Calculated properties

## trigonal Cl6CsLaMn (No. 149), substitutional In on the Mn site (In_Mn), substituted fraction x = 1/6
r2SCAN results
total magnetic moment per cell: 26 μ_B
highest spin moment of any atom: 4.587 μ_B

## Co3Pt3Ni (R3m), (11-20) surface, 5.3 Å film
PBEsol results
calculated electronic band gap: 0.00 eV